DFT results

With r2SCAN, we obtain for trigonal AsGa2InN2 (P3m1, #156) a volume of 16.3 A^3/atom.
Calculations on trigonal HfS6Se4Sn4 (P3m1, #156) ((0001)-plane biaxial strain: +0.75%) with rVV10 yield a volume of 24.9 A^3/atom.
Calculations on Ru3RhAu4 (C222) with WC yield a volume of 15.3 A^3/atom.
With MS2, we obtain for tetragonal lanthanum tin phosphide La4SnP (P4/mmm, #123) a volume of 32.3 A^3/atom.
Calculations on rhombohedral ordered Hg0.25Zn0.75S0.25Te0.75 (R3m, #160) with MACE-MPA-0 (machine-learned potential) yield a volume of 29.1 A^3/atom.
With PBEsol, we obtain for orthorhombic cobalt nickel boride CoNiB2 (Amm2, #38) a volume of 7.7 A^3/atom.
Calculations on CsCaN3O6 (R3) with r2SCAN yield a volume of 15.4 A^3/atom.
Calculations on TiTaN2 (P-3m1) with LDA yield a volume of 9.9 A^3/atom.